DFT results

Task: estimate the GGA-PBEsol result for Ba2LaIrO6 (R-3).
Answer: calculated band gap E_g 0.00 eV

Task: estimate the rev-vdW-DF2 result for ordered PdSe1.5S0.5 (Pc).
Answer: length of lattice vector a 5.877 Å, cell parameter along the b axis 7.267 Å, c-axis length 5.794 Å, ρ_calc 6.467 g/cm³, average distance from each atom to its closest neighbor 2.359 Å and conventional-cell β 90.30 °

Task: estimate the RPBE result for a 2D slab of MnFeBr4 (uniaxial strain of +4% in the sheet plane, transverse to the shortest primitive vector).
Answer: Fermi-level density of states 0.839 states/eV per atom, electron spin polarization in an energy window around E_F -100 % and maximum local spin moment 4.366 Bohr magnetons

Task: estimate the PBE+U result for Cs2Ni3MnF12 (R-3m).
Answer: maximum local spin moment 3.080 Bohr magnetons

Q: What does DFT-LDA give for ordered W0.5Mo0.5N (P3m1) (ε_biax = -1% in the (10-10) plane)?
A: The N(E) within ~0.2 eV of E_F is 0.336 states/eV per atom.

Task: estimate the GGA-PBE result for TiPt3Si4 (Pm) (ε_biax = -1.5% in the (001) plane).
Answer: volume per atom 15.3 Å³ per atom

Task: estimate the GGA-PBEsol result for Al3Te4 (Fd-3m).
Answer: volume per atom 27.5 Å³ per atom

Task: estimate the revPBE result for CdPbSi2O7 (C2).
Answer: conduction-band effective mass 0.35 m_0

Task: estimate the GGA-PBEsol result for ordered Si0.25Ge1.75Mo (Pm).
Answer: calculated band gap E_g 0.00 eV

Q: What does GGA-PBEsol give for tetragonal PbTiO3 (ε_biax = -1.6% in the (110) plane)?
A: The hole conductivity effective mass (directional harmonic mean) is 0.457 m_0, the strain energy is 4.141 meV/atom and the half-trace of the in-plane stress tensor (compression negative) is -3.271 GPa.

Task: estimate the WC+SOC result for NbMoCN (P3m1).
Answer: calculated band gap E_g 0.00 eV

Task: estimate the DFT-LDA result for Hf2Sn2PtS10 (P3m1).
Answer: volume per atom 20.5 Å³ per atom